First-principles data

V_O near the SiO2/Al0.25Ga0.75N interface on the polar faces of Al0.25Ga0.75N, 3.0 Å into the amorphous SiO2 from interface 1, the metal face, (0001), of Al0.25Ga0.75N against SiO2, total charge 0, reaction: Si-Si + a free H atom → Si• + H-Si, or a bridge of H / HSE06 hybrid DFT (remark: one path at one site in one model; not checked against measurements) / activation barrier in the forward direction 0.21 eV / reverse reaction barrier 0.81 eV / energy of the final state relative to the initial state -0.61 eV
near-interface Ga dangling bond backed by three N, SiO2 on the polar faces of GaN, 0.7 Å into the GaN from interface 1, the Ga face, (0001), of GaN against SiO2, total charge 0, reaction: among the atoms of Ga-H + HF, a step that breaks Ga-H and F-H and forms Ga-F, Ga-H and H-H / r2SCAN meta-GGA (remark: one path at one site in one model; a more direct path may be much lower; an end point may not be fully relaxed; the path dips below its start; not checked against measurements) / activation barrier in the forward direction 0.18 eV
an O vacancy near the interface of SiO2 on the polar faces of 4H-SiC, 3.5 Å into the amorphous SiO2 from interface 1, the Si face, (0001), of 4H-SiC against SiO2, total charge +1, reaction: Si-H-Si → Si-Si + H on a nearby anion / HISS (remark: one path at one site in one model; not checked against measurements) / activation barrier in the forward direction 2.82 eV
a Ge dangling bond (backed by three Ge) near the interface of HfO2 on Ge(001), 0.7 Å into the Ge from interface 2, the lower (001) face of Ge against HfO2, total charge -1, reaction: Ge-H + H in a bond of the channel → bare Ge + H2 / HSE06 hybrid DFT (remark: one path at one site in one model; the bonds that change differ from those named; not checked against measurements) / activation barrier in the forward direction 0.81 eV / reverse reaction barrier 1.59 eV / energy of the final state relative to the initial state -0.79 eV
trivalent Si (one dangling bond, neighbors Ge, O and Si) near the interface between SiO2 and (001)-oriented Si0.5Ge0.5 epitaxially strained to Si, 0.7 Å into the Si0.5Ge0.5 from interface 2, total charge 0, reaction: Si• + HF → Si-F + H / r2SCAN+rVV10 (remark: one path at one site in one model; the released atom ends up bonded, not free; an end point may not be fully relaxed; the climb out of an intermediate well exceeds this barrier; more than one step, with one saddle converged; the path dips below its start; not checked against measurements) / activation barrier in the forward direction 0.18 eV
In DB (neighbors: 2 P, 1 O) near the Al2O3/InP(001) interface (In-terminated InP), 0.5 Å into the InP from interface 1, the upper cation-terminated (001) face of InP against Al2O3, total charge 0, reaction: In-H → bare In + H in a nearby bond / r2SCAN meta-GGA (remark: one path at one site in one model; the bonds that change differ from those named; not checked against measurements) / activation barrier in the forward direction 1.36 eV / reverse reaction barrier 0.53 eV / energy of the final state relative to the initial state 0.83 eV
a Ge dangling bond (backed by two Si and one Ge) near the interface of SiO2 on relaxed Si0.25Ge0.75(001), 1.4 Å into the Si0.25Ge0.75 from interface 1, total charge 0, reaction: Ge• + NH3 → Ge-NH2 + H / HSE06 hybrid DFT (remark: one path at one site in one model; the bonds that change differ from those named; the released atom ends up bonded, not free; an end point may not be fully relaxed; the path dips below its start; not checked against measurements) / activation barrier in the forward direction 1.59 eV
an O vacancy near the interface of orthorhombic Hf0.5Zr0.5O2(100) on amorphous Al2O3, 0.8 Å into the orthorhombic Hf0.5Zr0.5O2 from interface 1, total charge 0, reaction: the O vacancy + H2 → 2 H on its cations / HISS (remark: one path at one site in one model; the bonds that change differ from those named; the start was held apart, and is no minimum; a carrier stays in the bands, so the reacting atoms have another charge; not checked against measurements) / activation barrier in the forward direction 0.52 eV / energy of the final state relative to the initial state -0.18 eV
oxygen vacancy close to the interface between amorphous SiO2 and (-201) β-Ga2O3, 2.9 Å into the β-Ga2O3 from interface 1, total charge 0, reaction: the O vacancy + H2 → 2 H on its cations / HISS (remark: one path at one site in one model; not checked against measurements) / activation barrier in the forward direction 0.49 eV / reverse reaction barrier 1.74 eV / energy of the final state relative to the initial state -1.24 eV
O DB back-bonded to one Si near SiO2/Si(111), structure model 2, 0.7 Å into the amorphous SiO2 from interface 2, total charge 0, reaction: O-H → bare O + H in a nearby bond / RPBE (remark: one path at one site in one model; not checked against measurements) / activation barrier in the forward direction 2.62 eV / reverse reaction barrier 0.66 eV / energy of the final state relative to the initial state 1.96 eV
trivalent Ge center back-bonded to two Ge atoms and one O atom near the Ge(001)/Al2O3 interface, 0.3 Å into the Ge from interface 2, the lower (001) face of Ge against Al2O3, total charge 0, reaction: Ge-H → H in one of that atom's back bonds / HSE06 hybrid DFT (remark: one path at one site in one model; the bonds that change differ from those named; not checked against measurements) / activation barrier in the forward direction 1.08 eV
silicon dangling bond back-bonded to three silicon atoms near the interface of HfSiO4 with Si(001), 0.5 Å into the Si from interface 2, the lower (001) face of Si against HfSiO4, total charge 0, reaction: Si-Cl + H2O → Si-OH + HCl / r2SCAN meta-GGA (remark: one path at one site in one model; more than one step, with one saddle converged; not checked against measurements) / activation barrier in the forward direction 1.47 eV
vacant O site near the boundary between Al2SiO5 and GaN(0001), 2.4 Å into the amorphous Al2SiO5 from interface 1, the Ga face, (0001), of GaN against Al2SiO5, total charge 0, reaction: Si-Si + H2 → Si-H + H-Si / HISS (remark: one path at one site in one model; the reactants have a lower arrangement; not checked against measurements) / activation barrier in the forward direction 0.78 eV / energy of the final state relative to the initial state -2.27 eV